Simulation summary

crystal  system  functional  remark  ionization energy (adiabatic, cation rearranged) [eV]  vertical electron affinity [eV]  adiabatic electron affinity [eV]  anion vertical electron detachment energy (VEDE) [eV]
gaseous CI4  name: tetraiodomethane  ωB97M-V//ωB97X-D3(BJ)  not checked against measurements  8.98  1.47  2.07  2.17